Calculations on a twofold-coordinated O with a dangling bond (bonded to two Al) near the a-Al2O3/monolayer-MoS2 interface (distance from interface 2 into the amorphous Al2O3: 2.1 Å) with TASK (remark: one site in one model; shallow levels aren't counted) yield a thermodynamically stable charge state over the entire 1L-MoS2 band gap of -1 e. With HSE06+D3(BJ), we obtain for an O vacancy with added F near the interface of amorphous HfO2 on monolayer MoS2 (distance from interface 1 into the amorphous HfO2: 1.1 Å) (remark: one site in one model; shallow levels aren't counted) a thermodynamically stable charge state over the entire 1L-MoS2 band gap of 1 e.